## tetragonal Ca$_{4}$GeTe$_{5}$ [#79]
HSE06 results
volume: 31.7 Å³/atom

## GaAl4P2As3 [Imm2]
PBEsol results
volume: 21.8 Å³/atom